Computed values

formula; system; method; remark; W site-projected magnetic moment inside the PAW augmentation sphere, defect charge +4 [Bohr magnetons]; W site-projected magnetic moment inside the PAW augmentation sphere, defect charge +1 [Bohr magnetons]
YAG (YAG); W_i center; r2SCAN meta-GGA; "the spin is unsure; a lower state may be missing"; 1.53; 0.65